Relaxed structures from a DFT study of the reaction O-Ti(OMe)3* + H2O → O-Ti(OH)(OMe)2* + MeOH (co-reactant's ligand exchange; following O-H* + Ti(OMe)4 → O-Ti(OMe)3* + MeOH; the grafted Ti is bonded to one O and one OH of the surface) on α-cristobalite SiO2(101) with 4.9 single silanols per nm²

They can include metastable forms, forms that only their symmetry keeps from distorting, and reference structures, such as a clean host or a free molecule. Many lattices were held, and may come from another functional. Learned potentials proposed many of the starting structures, and made any amorphous part.

A slab (2 C, 22 H, 67 O, 32 Si and 1 Ti atoms), relaxed in r2SCAN+rVV10 with the first 40 atoms held:
124
Lattice="12.8567 0 0 -2.0524 12.6918 0 0 0 25" pbc="T T F"
H 7.08 2.814 6
H 3.353 5.987 6
H -0.375 9.16 6
H 8.755 12.333 6
H 1.73 0.184 6.474
H 10.859 3.357 6.474
H 7.132 6.53 6.474
H 3.405 9.703 6.474
O 5.86 1.102 7.332
O 2.133 4.275 7.332
O 11.262 7.448 7.332
O 7.535 10.621 7.332
Si 6.589 2.542 7.355
Si 2.862 5.715 7.355
Si -0.866 8.888 7.355
Si 8.264 12.061 7.355
Si 2.254 0.295 7.843
O 9.267 0.518 7.774
Si 11.383 3.467 7.843
O 5.539 3.691 7.774
Si 7.656 6.64 7.843
O 1.812 6.864 7.774
Si 3.929 9.813 7.843
O 10.941 10.037 7.774
O 0 2.816 7.898
O 9.129 5.989 7.898
O 5.402 9.162 7.898
O 1.675 12.335 7.898
Si 5.232 0.017 8.345
O 2.383 1.84 8.29
Si 1.505 3.19 8.345
O 11.512 5.013 8.29
Si 10.634 6.363 8.345
O 7.785 8.186 8.29
Si 6.907 9.536 8.345
O 4.058 11.358 8.29
O 7.806 2.577 8.414
O 4.078 5.75 8.414
O 0.351 8.923 8.414
O 9.481 12.096 8.414
Si 10.774 11.237 8.847
Si 9.11 1.721 8.851
O 10.409 2.68 8.864
Si 5.379 4.892 8.853
O 6.68 5.849 8.865
Si 1.65 8.064 8.853
O 2.953 9.021 8.867
O -0.773 12.185 8.869
O 5.246 0.644 9.836
O 1.536 3.829 9.823
O 10.683 7.014 9.817
O 6.905 10.176 9.831
O 5.197 4.308 10.349
O 1.46 7.477 10.347
O 10.503 10.654 10.327
O 8.957 1.145 10.353
O 0.156 2.106 11.244
O 9.234 5.316 11.189
Si 4.612 0.386 11.299
Si 0.897 3.548 11.271
Si 10.014 6.734 11.251
O 5.503 8.494 11.269
Si 6.284 9.914 11.296
O 1.779 11.656 11.255
O -0.153 4.728 11.618
O 8.982 7.923 11.597
O 3.597 1.585 11.677
O 5.268 11.101 11.706
Si 11.062 10.805 11.835
Si 9.455 1.364 11.88
Si 5.698 4.508 11.879
Si 1.946 7.665 11.881
O -0.326 10.143 11.91
O 10.922 0.743 12.142
O 7.177 3.9 12.101
O 3.421 7.054 12.111
O 9.576 2.931 12.258
Si 8.718 4.294 12.343
O 5.813 6.073 12.26
O 2.053 9.227 12.281
Si 1.175 10.584 12.31
O -1.635 12.355 12.26
O 5.788 0.39 12.41
Si 12.482 1.069 12.381
O 2.063 3.597 12.386
O 11.169 6.74 12.383
Si 4.963 7.439 12.382
O 7.474 9.925 12.391
Si -0.372 5.871 12.746
O 8.39 0.609 12.825
Si 3.377 2.742 12.8
O 4.668 3.72 12.842
O 0.905 6.861 12.829
Si 8.774 9.038 12.753
O 10.063 10.018 12.839
Si 5.089 12.279 12.804
O -0.114 1.729 13.85
O 8.931 5.015 13.795
O 1.212 11.242 13.778
O 5.124 8.091 13.865
H 0.81 1.739 14.146
H 9.832 4.961 14.147
O 3.004 2.133 14.248
O -0.73 5.174 14.177
H 8.704 7.38 14.249
H 6.03 8.196 14.188
O 8.443 8.307 14.169
O 4.954 11.741 14.328
H -0.326 4.319 14.364
H 4.52 10.904 14.547
H 3.662 1.598 14.753
H -1.341 11.134 15.276
H 5.56 0.469 15.371
Ti 1.796 11.464 15.48
O 4.619 0.45 15.603
H 3.206 8.142 15.644
O 2.999 10.178 15.824
C -1.075 11.323 16.322
C 3.109 8.9 16.425
O 0.33 11.372 16.476
H -1.511 12.276 16.635
H -1.482 10.521 16.944
H 2.233 8.687 17.045
H 4.006 8.877 17.051

A slab (2 C, 22 H, 67 O, 32 Si and 1 Ti atoms), relaxed in r2SCAN+rVV10 with the first 40 atoms held:
124
Lattice="12.8567 0 0 -2.0524 12.6918 0 0 0 25" pbc="T T F"
H 7.08 2.814 6
H 3.353 5.987 6
H -0.375 9.16 6
H 8.755 12.333 6
H 1.73 0.184 6.474
H 10.859 3.357 6.474
H 7.132 6.53 6.474
H 3.405 9.703 6.474
O 5.86 1.102 7.332
O 2.133 4.275 7.332
O 11.262 7.448 7.332
O 7.535 10.621 7.332
Si 6.589 2.542 7.355
Si 2.862 5.715 7.355
Si -0.866 8.888 7.355
Si 8.264 12.061 7.355
Si 2.254 0.295 7.843
O 9.267 0.518 7.774
Si 11.383 3.467 7.843
O 5.539 3.691 7.774
Si 7.656 6.64 7.843
O 1.812 6.864 7.774
Si 3.929 9.813 7.843
O 10.941 10.037 7.774
O 0 2.816 7.898
O 9.129 5.989 7.898
O 5.402 9.162 7.898
O 1.675 12.335 7.898
Si 5.232 0.017 8.345
O 2.383 1.84 8.29
Si 1.505 3.19 8.345
O 11.512 5.013 8.29
Si 10.634 6.363 8.345
O 7.785 8.186 8.29
Si 6.907 9.536 8.345
O 4.058 11.358 8.29
O 7.806 2.577 8.414
O 4.078 5.75 8.414
O 0.351 8.923 8.414
O 9.481 12.096 8.414
Si 1.648 8.063 8.848
Si 10.782 11.239 8.849
Si 9.108 1.72 8.85
O 10.408 2.677 8.865
Si 5.378 4.893 8.855
O 6.681 5.848 8.865
O 2.953 9.018 8.868
O -0.773 12.194 8.865
O 5.248 0.671 9.82
O 1.547 3.839 9.82
O 10.637 7.003 9.828
O 6.927 10.148 9.84
O 8.94 1.134 10.35
O 1.421 7.464 10.329
O 10.588 10.662 10.344
O 5.183 4.328 10.357
O 0.095 2.167 11.215
O 1.786 11.675 11.232
Si 4.589 0.417 11.267
Si 0.876 3.586 11.259
O 9.189 5.37 11.284
Si 9.989 6.779 11.287
O 5.475 8.508 11.312
Si 6.292 9.903 11.299
O 3.571 1.608 11.64
O -0.148 4.787 11.59
O 8.992 7.999 11.642
O 5.283 11.132 11.629
Si 9.444 1.374 11.872
Si 5.671 4.526 11.891
Si 1.934 7.655 11.851
Si -1.749 10.876 11.863
O 3.399 7.01 12.036
O 10.907 0.754 12.139
O 7.137 3.888 12.11
O -0.284 10.23 12.064
O 9.542 2.94 12.231
O 2.091 9.222 12.214
O -1.607 12.444 12.228
O 5.791 6.085 12.298
Si 1.262 10.603 12.338
O 5.783 0.449 12.368
Si 12.462 1.123 12.361
O 2.024 3.594 12.397
Si 8.673 4.297 12.388
O 11.17 6.777 12.391
Si 4.914 7.439 12.406
O 7.449 9.943 12.426
Si -0.377 5.901 12.747
Si 5.064 12.309 12.704
O 8.388 0.594 12.831
Si 3.347 2.745 12.783
O 4.63 3.73 12.843
O 0.897 6.898 12.835
Si 8.804 9.124 12.801
O 10.059 10.139 12.841
O -0.15 1.802 13.825
O 1.539 11.245 13.79
O 8.813 4.904 13.885
O 5.11 8.035 13.895
H 0.764 1.771 14.148
O 3.002 2.081 14.219
H 9.705 5.098 14.202
O -0.704 5.169 14.163
O 4.726 11.629 14.176
H -0.398 4.261 14.272
O 8.691 8.484 14.28
H 7.967 7.871 14.442
H 4.466 8.609 14.359
H 5.236 10.85 14.438
H 3.647 1.472 14.641
H 6.11 2.048 14.683
Ti 2.655 11.384 15.224
O 4.937 0.512 15.411
O 3.632 9.778 15.473
C 5.962 1.469 15.603
H 6.908 0.987 15.868
H 3.234 9.21 16.143
H 5.673 2.155 16.405
H -0.41 11.757 16.419
O 1.541 11.124 16.598
H 2.776 0.26 17.108
C 0.457 11.888 17.076
H 0.195 11.551 18.083

A slab (2 C, 22 H, 67 O, 32 Si and 1 Ti atoms), relaxed in r2SCAN+rVV10 with the first 40 atoms held:
124
Lattice="12.8567 0 0 -2.0524 12.6918 0 0 0 25" pbc="T T F"
H 7.08 2.814 6
H 3.353 5.987 6
H -0.375 9.16 6
H 8.755 12.333 6
H 1.73 0.184 6.474
H 10.859 3.357 6.474
H 7.132 6.53 6.474
H 3.405 9.703 6.474
O 5.86 1.102 7.332
O 2.133 4.275 7.332
O 11.262 7.448 7.332
O 7.535 10.621 7.332
Si 6.589 2.542 7.355
Si 2.862 5.715 7.355
Si -0.866 8.888 7.355
Si 8.264 12.061 7.355
Si 2.254 0.294 7.843
O 9.266 0.518 7.774
Si 11.383 3.467 7.843
O 5.539 3.691 7.774
Si 7.656 6.64 7.843
O 1.812 6.864 7.774
Si 3.929 9.813 7.843
O 10.942 10.037 7.774
O 0 2.816 7.898
O 9.129 5.989 7.898
O 5.402 9.162 7.898
O 1.675 12.335 7.898
Si 5.232 0.017 8.345
O 2.383 1.84 8.29
Si 1.505 3.19 8.345
O 11.512 5.013 8.29
Si 10.634 6.363 8.345
O 7.785 8.186 8.29
Si 6.907 9.536 8.345
O 4.058 11.358 8.29
O 7.806 2.577 8.414
O 4.078 5.75 8.414
O 0.351 8.923 8.414
O 9.48 12.096 8.414
Si 10.772 11.237 8.847
Si 9.11 1.721 8.852
O 10.409 2.679 8.865
Si 5.379 4.892 8.853
O 6.681 5.848 8.866
Si 1.651 8.065 8.854
O 2.954 9.021 8.867
O -0.773 12.184 8.87
O 5.25 0.643 9.837
O 1.539 3.827 9.825
O 10.685 7.012 9.818
O 6.911 10.176 9.83
O 5.194 4.308 10.349
O 10.49 10.656 10.326
O 8.954 1.147 10.354
O 1.465 7.482 10.351
O 0.158 2.101 11.242
O 9.242 5.309 11.19
O 1.781 11.652 11.249
Si 4.616 0.38 11.299
Si 0.902 3.541 11.274
Si 10.019 6.728 11.253
O 5.511 8.489 11.263
Si 6.289 9.91 11.293
O -0.146 4.723 11.625
O 8.985 7.915 11.6
O 3.602 1.579 11.681
O 5.272 11.096 11.699
Si 11.057 10.802 11.83
Si 9.453 1.36 11.882
Si 5.698 4.506 11.877
Si 1.949 7.67 11.886
O -0.331 10.137 11.882
O 10.921 0.738 12.136
O 7.178 3.898 12.095
O 3.425 7.065 12.12
O 9.574 2.925 12.267
Si 8.719 4.29 12.344
O 5.813 6.07 12.26
O 2.045 9.231 12.295
Si 1.162 10.585 12.301
O -1.636 12.351 12.259
O 5.789 0.379 12.413
Si 12.481 1.064 12.378
O 2.066 3.585 12.392
O 11.175 6.734 12.384
Si 4.971 7.442 12.382
O 7.478 9.92 12.39
Si -0.365 5.868 12.75
O 8.39 0.601 12.826
Si 3.384 2.735 12.804
O 4.672 3.717 12.843
O 0.911 6.86 12.832
Si 8.777 9.033 12.754
O 10.066 10.011 12.841
Si 5.091 12.269 12.803
O -0.121 1.727 13.846
O 8.924 5.015 13.795
O 1.165 11.256 13.764
O 5.146 8.095 13.862
H 0.8 1.729 14.15
H 9.823 4.96 14.153
O -0.717 5.176 14.184
H 8.692 7.369 14.241
H 6.054 8.203 14.176
O 8.447 8.301 14.171
O 3.02 2.125 14.254
O 4.959 11.717 14.322
H -0.325 4.313 14.363
H 4.52 10.878 14.53
H 3.675 1.583 14.754
H 5.575 0.417 15.362
H 2.92 8.073 15.422
H -1.373 10.929 15.471
Ti 1.796 11.429 15.456
O 4.637 0.403 15.611
O 2.991 10.112 15.706
C 3.035 8.797 16.233
C -1.018 11.08 16.496
O 0.378 11.292 16.512
H 4.006 8.636 16.708
H -1.524 11.948 16.926
H 2.241 8.655 16.972
H -1.258 10.194 17.091

A slab (2 C, 22 H, 67 O, 32 Si and 1 Ti atoms), relaxed in r2SCAN+rVV10 with the first 40 atoms held:
124
Lattice="12.8567 0 0 -2.0524 12.6918 0 0 0 25" pbc="T T F"
H 7.08 2.814 6
H 3.353 5.987 6
H -0.375 9.16 6
H 8.755 12.333 6
H 1.73 0.184 6.474
H 10.859 3.357 6.474
H 7.132 6.53 6.474
H 3.405 9.703 6.474
O 5.86 1.102 7.332
O 2.133 4.275 7.332
O 11.262 7.448 7.332
O 7.535 10.621 7.332
Si 6.589 2.542 7.355
Si 2.862 5.715 7.355
Si -0.866 8.888 7.355
Si 8.264 12.061 7.355
Si 2.254 0.294 7.843
O 9.266 0.518 7.774
Si 11.383 3.467 7.843
O 5.539 3.691 7.774
Si 7.656 6.64 7.843
O 1.812 6.864 7.774
Si 3.929 9.813 7.843
O 10.942 10.037 7.774
O 0 2.816 7.898
O 9.129 5.989 7.898
O 5.402 9.162 7.898
O 1.675 12.335 7.898
Si 5.232 0.017 8.345
O 2.383 1.84 8.29
Si 1.505 3.19 8.345
O 11.512 5.013 8.29
Si 10.634 6.363 8.345
O 7.785 8.186 8.29
Si 6.907 9.536 8.345
O 4.058 11.358 8.29
O 7.806 2.577 8.414
O 4.078 5.75 8.414
O 0.351 8.923 8.414
O 9.48 12.096 8.414
Si 9.11 1.722 8.849
Si 10.774 11.238 8.849
O 10.41 2.679 8.864
Si 5.378 4.892 8.853
O 6.68 5.849 8.867
Si 1.648 8.065 8.851
O 2.955 9.016 8.869
O -0.773 12.185 8.869
O 5.274 0.631 9.841
O 1.548 3.827 9.825
O 10.685 7.013 9.818
O 6.901 10.151 9.842
O 8.948 1.153 10.347
O 1.429 7.482 10.344
O 10.507 10.667 10.336
O 5.189 4.314 10.352
O 0.156 2.088 11.212
O 9.206 5.328 11.176
Si 10.003 6.735 11.245
O 1.793 11.626 11.227
Si 4.636 0.351 11.297
Si 0.898 3.527 11.265
O 5.485 8.512 11.334
Si 6.282 9.928 11.317
O 3.603 1.549 11.645
O -0.155 4.703 11.615
O 8.982 7.931 11.589
O 5.293 11.14 11.699
Si 11.058 10.816 11.848
Si 9.44 1.382 11.874
Si 5.68 4.502 11.884
Si 1.913 7.652 11.877
O -0.329 10.159 11.927
O 10.906 0.751 12.12
O 7.163 3.905 12.106
O 3.388 7.029 12.076
O 9.578 2.952 12.242
Si 8.705 4.304 12.335
O 5.78 6.067 12.284
O 2.026 9.205 12.31
Si 1.18 10.59 12.312
O -1.651 12.365 12.285
O 5.768 0.354 12.447
Si 12.462 1.077 12.365
O 2.058 3.556 12.393
O 11.156 6.715 12.382
Si 4.915 7.425 12.391
O 7.475 9.918 12.41
Si -0.387 5.841 12.742
O 8.372 0.654 12.821
Si 3.379 2.696 12.766
O 4.651 3.694 12.835
O 0.883 6.841 12.831
Si 8.778 9.033 12.761
O 10.064 10.016 12.845
Si 5.101 12.284 12.849
O -0.153 1.79 13.815
O 8.917 5.035 13.783
O 1.26 11.274 13.77
O 4.985 8.03 13.91
H 0.758 1.748 14.145
H 9.814 4.972 14.144
O 3.019 2.029 14.209
O -0.73 5.129 14.17
H 8.658 7.325 14.193
H 5.861 8.262 14.248
O 8.495 8.278 14.174
H -0.424 4.22 14.282
O 5.083 11.716 14.341
H 3.509 1.244 14.482
H -1.122 8.606 14.71
H 4.444 11.049 14.673
H 3.718 9.086 14.876
O 3.368 9.887 15.306
Ti 1.676 10.573 15.421
H -0.149 7.392 15.589
C -0.565 8.402 15.631
O 0.477 9.336 15.781
H -1.248 8.477 16.483
O 1.689 11.956 16.549
H 2.867 0.85 17.51
C 1.264 12.57 17.739
H 0.525 11.952 18.258
H 4.177 0.034 18.397
